Calculated properties

## TiV2Mn (Immm), (010) face, t_film = 12.4 Å
DFT (PBEsol) results
nearest-neighbor distance averaged over all atoms: 2.438 angstrom
vertical distance between the film's topmost and bottommost nuclei: 10.22 angstrom
shortest interatomic distance d_min: 2.353 angstrom

## Ru2B3 (P63/mmc), gallium-for-boron substitution (Ga_B) (6-fold site), 1/24 substitution
HSE06 hybrid DFT results
DOS within ~0.4 eV of EF: 0.165 states/eV per atom